Simulation summary

decomposition of adsorbed Co(CH2CCH2)(CO) to adsorbed Co(CO) and adsorbed CH2CCH2 on the Co(0001) surface
functional: r2SCAN+rVV10//rev-vdW-DF2
remark: this method puts whole depositions too far uphill; a ligand is bound by another atom than usual; the program warned about an electronic state
ΔE_r (each adsorbed species calculated separately): 0.65 eV

wet-etch step in which aqueous Cl⁻ breaks the In-O bond of the In2O3 cluster model In(OH)2(H2O)-OIn(OH)2(H2O), 3 extra explicit H2O, [etchant] = 1 M, incoming ligand coordinates to the metal first
functional: r2SCAN-D4/SMD//B3LYP-D4
remark: this method missed its lab check; includes the metal's uptake of water; the metal may hold too few waters; forms with a further bridge, which can be much lower, were left out
free energy of the pre-reaction complex with respect to the isolated reactants at 25 °C: -55.7 kJ mol⁻¹
activation free energy from the separated reactants to the first transition state (In–Cl bond formation) at 25 °C: -41.0 kJ mol⁻¹
relative free energy of the pre-cleavage intermediate carrying a new non-aqua ligand on the metal (25 °C, sum of isolated reactants set to zero): -72.0 kJ mol⁻¹
relative free energy of TS2 at 25 °C (In-O cleavage, separated reactants taken as zero): -34.7 kJ mol⁻¹

tungsten silicide [I4/mmm], interstitial nitrogen atom (N_{i}), in 1 bar NH3 + 1 bar H2, provided no compound precipitates
functional: r2SCAN meta-GGA
remark: not checked against measurements
log₁₀ solubility of N (N/host atomic ratio) at 100 °C: -51.5
log₁₀ solubility of N (N/host atomic ratio) at 400 °C: -28.0
log₁₀ solubility of N (N/host atomic ratio) at 800 °C: -17.0

wurtzite AlN [P63mc], Co on Al's site, charge 0, spin 2, about Cs symmetry, nucleus: Al with 4 N at 1.89 to 1.90 Å, 3.11 Å from the atom with the most spin, mean of 2 alike
functional: DD-PBE0 on HSE06 geometries
remark: the isotropic part lacks core polarization
isotropic hyperfine parameter a for ²⁷Al: 3.69 MHz
²⁷Al anisotropic hyperfine constant b (A∥ = a + 2b): 0.77 MHz

gallium vacancy near the interface of SiO2 with the two polar faces of Al0.25Ga0.75N, distance into Al0.25Ga0.75N from interface 1 of 5.8 Å, interface 1 being the metal-polar (0001) face of Al0.25Ga0.75N against SiO2, neighbours 4 N
functional: TASK
remark: one site in one model; the defect moves or rebonds away from this site; a broken-symmetry spin state; the same calculation in HSE06 missed its lab check
effective correlation energy U_eff at charge state +1: 0.93 eV

hydroxylated α-Al2O3(0001) surface bearing 15.3 bridging OH per nm², reaction O-H* + BMe3 → O-BMe2* + CH4 (first ligand exchange), slab area 1.37 nm² per cell
functional: transition-state theory on HSE06-D3(BJ)//r2SCAN+rVV10
remark: r2SCAN+rVV10 missed its lab check on barriers
lg(r/s⁻¹) per vacant site for reaction from the gas phase at 100 °C and 1 Torr: -12.6
lg(r/s⁻¹) per vacant site for reaction from the gas phase at 200 °C and 1 Torr: -10.2
lg(r/s⁻¹) per vacant site for reaction from the gas phase at 300 °C and 1 Torr: -8.6
lg(r/s⁻¹) per vacant site for reaction from the gas phase at 400 °C and 1 Torr: -7.5
decadic logarithm of the unimolecular rate constant (s⁻¹) for reaction of the adsorbed complex at 100 °C: -7.3
decadic logarithm of the unimolecular rate constant (s⁻¹) for reaction of the adsorbed complex at 200 °C: -3.5

a-SiO2 (4.1 OH/nm²), Mo atom (in Cl3Mo; bonded to 3 Cl, and to 2 O of the surface) of the adsorbed product of the step O-H* + O-MoCl4* → (O)2MoCl3* + HCl (earlier: MoCl5 binds at O-H and loses Cl as HCl), surface concentration Γ = 0.69 nm⁻²
functional: HSE06 ΔSCF on r2SCAN+rVV10 geometries
remark: its lab check passed, but had no case like this; one small patch, and a learned potential made the glass; the surface is metastable, as it has a lower form; its calibration, in a metal, may not carry over; the product may have lower forms; less sure, as electrons probably drifted into a level that the hole pulls down; about the mean of a spin-split line; functionals disagree widely; less sure for a transition metal in a compound
E_B(Mo 3d5/2) (adsorbate-free surface E_vac = 0, calibrated to one experimental line): 239.50 eV

S substituting for Si at the coincidence interface of tetragonal WSi2(110) with N-terminated TiN(111), one solute atom per 0.71 nm², with TiN strained 1.2% and 0.4% to fit a 4:9 surface-cell match at 0.2° rotation
functional: r2SCAN meta-GGA
remark: not checked against measurements; an idealized interface, with no sites tried inside the TiN; the fracture surfaces are metastable
fracture-surface segregation energy of a substitutional solute relative to bulk WSi2, solute on the WSi2 side (negative if bound): -4.35 eV

transition state for diffusion of F into the Ni-terminated δ-Ni2Si(100) surface, axes b < a < c, the most weakly bound atom of an adsorbed layer of 5.7 F atoms/nm² (3 per cell), with the others left on the surface, between its most stable site on the surface and that up to 2.15 Å deep
functional: rev-vdW-DF2
remark: the saddle leads to a state with another adatom moved
max. host atom displacement (combined effect of all F in the cell): 1.43 Å
host-lattice strain energy per cell due to all F atoms: 1.50 eV

4H-SiC [P63mc], B on Si's site next to Mg on Si's site, 4H polytype, charge +1, spin 1, on the quasi-cubic site of Si and the quasi-cubic site of Si, about C1 symmetry, nucleus: Mg with 4 C at 2.15 to 2.29 Å, part of the defect, 2.15 Å from the atom with the most spin
functional: HSE06 hybrid DFT
spin density integrated over the atom's Voronoi cell: 0.087 electrons
s-orbital spin population in the atom's PAW sphere: -0.012 electrons
spin-up minus spin-down p occupation in the atom's PAW sphere: 0.032 electrons
N_d↑ − N_d↓ in the atom's PAW sphere: 0.013 electrons

Rh(acac)(CO)2 adsorbed on Rh(211) precovered with 11.2 B per nm², 1.78 nm² cell, acac: acetylacetonate
functional: RPBE//rev-vdW-DF2
remark: the same calculation in rev-vdW-DF2 missed its lab check on clean surfaces; the surface itself rearranges
adsorption energy ΔE_ads (exothermic negative): -1.18 eV

reaction Ni(Me-amd)2* → Ni(Me-amd)* + Me-amd* on Ni/Si-terminated NiSi(111) precovered with 5.2 Cl per nm², 1.54 nm² cell, Me-amd: N,N'-dimethylacetamidinate
functional: optB88-vdW//rev-vdW-DF2
remark: the same calculation in rev-vdW-DF2 missed its lab check on clean surfaces' barriers; the layer rearranges into a higher form than its reference, and a lower one may exist; the saddle has no imaginary mode on a rigid slab; the surface itself rearranges; the search may have missed a lower arrangement of the layer
E_TS − E_IS, with the adsorbed reactant as initial state: 0.05 eV